DFT results

BiNa3O4 in P2/c by r²SCAN -> ΔE(VB1–VB2) 0.00 eV
Mg2N3Nb in C2/m by r²SCAN -> ΔE(VB1–VB2) 0.00 eV
ordered SrBr1.6Cl0.4 in P4/n by r2SCAN+rVV10 -> ΔE(VB1–VB2) 0.00 eV
C16H18N2O3 in P21 by r2SCAN+rVV10 -> ΔE(VB1–VB2) 0.00 eV
paracelsian (Al2BaO8Si2) by r²SCAN -> ΔE(VB1–VB2) 0.00 eV
alpha-B2Mg4O25S6 by r²SCAN -> ΔE(VB1–VB2) 0.00 eV
BaO8P2Sn in P-3 by r²SCAN -> ΔE(VB1–VB2) 0.00 eV
calcium ferrite-type O4Sc2Sr by r²SCAN -> ΔE(VB1–VB2) 0.00 eV